formula	system	theory	remark	energy change on moving the solute from a substitutional site in bulk RuAl to the most stable segregation site [eV]
RuAl (CsCl prototype), Σ3 (111)[1-10] symmetric tilt grain boundary, Mn on Al site	0.62 nm² per solute atom	RPBE	not checked against measurements	0.04
S occupying Al sites at the coincidence-lattice interface of RuAl(110) against Ti-terminated TiN(111)	one solute atom per 1.64 nm², with TiN strained 1.7% and -1.2% to fit a 13:21 surface-cell match at 11.3° rotation	DFT-PBEsol	not checked against measurements; an idealized interface, with no sites tried inside the TiN	-1.14